Compound  System  Functional  Remark  Result
gaseous PH(CF3)  name: hydrido(trifluoromethyl)phosphorus  B2GP-PLYP-D3(BJ)//ωB97X-D3(BJ)  not checked against measurements  vertical ionization energy 10.35 eV; adiabatic ionization energy (the cation is rearranged) 8.34 eV; vertical electron affinity 1.82 eV; adiabatic electron affinity 1.98 eV; anion vertical detachment energy 2.12 eV
gaseous MnMe2  name: dimethylmanganese  CCSD(T)//ωB97X-D3(BJ)  -  vertical ionization energy 8.82 eV
gaseous GaCl2(OPh)  name: dichloro(phenoxo)gallium  PBE0-D3(BJ)//ωB97X-D3(BJ)  not checked against measurements  vertical ionization energy 8.60 eV; adiabatic ionization energy 8.11 eV; vertical electron affinity 0.44 eV; adiabatic electron affinity 1.93 eV; anion vertical detachment energy 3.46 eV
gaseous GaHMeCl  name: chlorohydrido(methyl)gallium  r2SCAN-D4//ωB97X-D3(BJ)  this method's mean absolute error is over its lab check's limit  vertical ionization energy 10.07 eV